Simulation summary

Q: What does r2SCAN give for a (110) surface slab of ZrAu2Ga (~9 Å thick, outermost Au replaced by Ag)?
A: The theoretical band gap is 0.00 eV.

Q: What does PBEsol give for the RhPd(11-20) surface in #156 (t_film = 5.4 Å)?
A: The theoretical band gap is 0.00 eV.

Q: What does HSEsol give for BaSr4Ca in P4/mmm?
A: The theoretical band gap is 0.00 eV.

Q: What does SG4 give for the (10-10) surface of Ti3Nb3GeSi2 in P-62m (17.7 Å film)?
A: The theoretical band gap is 0.00 eV.

Q: What does HSE06 give for the Pb2STe(11-20) surface in #160 (t_film = 10.6 Å)?
A: The theoretical band gap is 1.75 eV.

Task: estimate the HSE06 result for Hf6NO in R-3.
Answer: theoretical band gap 0.00 eV

Task: estimate the r2SCAN result for SrAg2GaSn in Imm2.
Answer: theoretical band gap 0.00 eV

Task: estimate the HISS result for Y3Ru2Zn in #123.
Answer: theoretical band gap 0.00 eV